DFT results

compound	system	theory	remark	ε_vert(+1→0) − E_VBM(a-InGaZn4O7) [eV]	E(q = 0, geometry of q = +1) − E(q = 0, relaxed geometry) [eV]	total mass-weighted displacement, +1/0 [amu^½ Å]
oxygen interstitial close to the amorphous HfO2/amorphous InGaZn4O7 interface	2.4 Å into the amorphous HfO2 from interface 1, bonded to 3 Hf + 1 O at charge +2, bonded to 4 Hf at charge -2	hybrid DFT (HSE06)	one site in one model; a metastable level; the glass itself may hold the carrier; the defect moves or rebonds away from this site; its depth differs with its charge; this method missed its lab check; includes rebonding	3.24	2.76	27.7